Calculated properties

Experimentally, unstrained ZnS (4H, P63mc) has a band gap of 3.85 eV. At the DFT (LDA) level, 4H-ZnS (space group P63mc) (-0.5% uniaxial strain along [0001]) shows a calculated E$_{g}$ of 2.22 eV.

According to HISS, Pd$_{5}$Ti$_{3}$ (space group P4/mmm) (+3% (001) biaxial strain, out-of-plane dimension fixed) has a calculated E$_{g}$ of 0.00 eV.

According to N12, HgSe$_{2}$Te$_{2}$Zn$_{3}$ (space group P3m1) has a G$_{Hill}$ of 20.59 GPa, a Hill-averaged Young's modulus of 54.09 GPa, an elastic tensor component C$_{11}$ of 74.05 GPa, an elastic tensor component C$_{12}$ of 35.47 GPa, an elastic tensor component C$_{13}$ of 29.80 GPa and an elastic tensor component C$_{33}$ of 98.02 GPa.

At the HSEsol+SOC level, CuLa$_{2}$LiSi$_{2}$ (space group P$\bar{6}$m2) shows a volume of 21.7 Å^3/atom.